Simulation summary

monoclinic C<sub>10</sub>H<sub>8</sub>Br<sub>2</sub>N<sub>2</sub>Pb (C2/c, No. 15) was studied in r2SCAN+rVV10, where its mean Bader basin volume (N) equals 14.0 Å³, its mean Bader basin volume (H) equals 6.6 Å³, its mean Bader basin volume (Pb) equals 26.0 Å³, its mean Bader basin volume (C) equals 10.5 Å³ and its mean Bader basin volume (Br) equals 42.5 Å³.
orthorhombic La<sub>3</sub>Pt<sub>5</sub>Zn<sub>6</sub> (Pmmn, No. 59) was studied in DFT-r2SCAN, where its mean Bader basin volume (La) equals 20.6 Å³, its mean Bader basin volume (Pt) equals 24.1 Å³ and its mean Bader basin volume (Zn) equals 14.1 Å³.
Within DFT-r2SCAN, Cr6C3N (C2/m) is found to have a mean Bader basin volume (Cr) of 9.1 Å³, a mean Bader basin volume (C) of 9.9 Å³ and a mean Bader basin volume (N) of 9.6 Å³.
Within r2SCAN+rVV10, triclinic NaIBr<sub>3</sub> (P-1, No. 2) is found to have a mean Bader basin volume (Na) of 10.4 Å³, a mean Bader basin volume (I) of 37.9 Å³ and a mean Bader basin volume (Br) of 38.0 Å³.